bare Nb(110), reaction Ti(NMe2)4 → Ti(NMe2)3* + NMe2* (dissociative adsorption), 1.23 nm² cell by r2SCAN+rVV10 (remark: its electronic state is in doubt) -> Bader charge of reacting Nb (TS) 0.12 e, Bader charge of reacting Ti (TS) 1.64 e, Bader charge of reacting N (TS) -1.25 e